r2SCAN+U predicts that CrLi₄Cl₆F in R3, rhombohedral has a calculated minimum direct energy gap of 2.88 eV.

r2SCAN0 gives CF-type Al₂CaO₄ a calculated minimum direct energy gap of 7.94 eV, a density ρ of 4.06 g/cc and an energy relative to competing phases of 37 meV per atom. When Al2CaO4 (monoclinic, P21/c) is measured, the density is 2.98 g/cm³ (298 K).

r2SCAN+rVV10 predicts that SnMgP₂ in I-42d, tetragonal has a calculated minimum direct energy gap of 1.78 eV.

HSE gives Y₂TeS₂ in Pnma, orthorhombic a calculated minimum direct energy gap of 0.75 eV, a density ρ of 5.09 g/cc and an energy relative to competing phases of 74 meV per atom.

HSE predicts that LaTeF in P6₃/mmc, hexagonal has a calculated minimum direct energy gap of 1.64 eV.

HSE predicts that alpha-MnMoO4-type VCrO₄ has a calculated minimum direct energy gap of 3.68 eV.

HSE predicts that TiGeO₄ in Cmmm, orthorhombic has a calculated minimum direct energy gap of 2.97 eV, a calculated band gap with SOC of 2.97 eV, a density ρ of 5.20 g/cc and an energy relative to competing phases of 24 meV per atom.

HSE predicts that Zn₂CdMg₂Te₅ in I-4m2, tetragonal has a calculated minimum direct energy gap of 2.33 eV.

HSE predicts that Al₂ScYC₂O₂ in R-3m, rhombohedral has a calculated minimum direct energy gap of 2.67 eV and a calculated band gap with SOC of 1.41 eV.

HSE predicts that Bi2WO6 in Aea2 has a calculated minimum direct energy gap of 3.14 eV.

HSE predicts that VK₂Te₃O₁₂ in R-3m, rhombohedral has a calculated minimum direct energy gap of 2.58 eV and a calculated band gap with SOC of 2.42 eV.

HSE predicts that GaScN₂ in Pmc2₁, orthorhombic has a calculated minimum direct energy gap of 3.76 eV, a density ρ of 4.64 g/cc and an energy relative to competing phases of 197 meV per atom.

HSE predicts that Al₂Si₂O₇ in P2₁/c, monoclinic has a calculated minimum direct energy gap of 7.12 eV.

r²SCAN gives Mg2PN3 in Cmc21 a calculated minimum direct energy gap of 5.02 eV.

HSE gives CuSbS in Pnma a calculated minimum direct energy gap of 0.79 eV, a density ρ of 5.26 g/cc and an energy relative to competing phases of 13 meV per atom.

HSE predicts that InSiS3 in P-31m has a calculated minimum direct energy gap of 2.92 eV.